Simulation summary

Q: What does r²SCAN+rVV10//rev-vdW-DF2 give for BF2* → BF* + F* on Mo(321) precovered with 23.4 B/nm² (cell cross-section 1.11 nm^2) (remark: the same calculation in rev-vdW-DF2 missed its lab check on clean surfaces' barriers; the surface itself rearranges; the layer rearranges into a lower form than its reference; the layer has a lower arrangement that the search missed; the barrier may be too high, as the path starts above the reactants' lowest state)?
A: The reverse activation energy relative to the separately adsorbed products is 0.93 eV.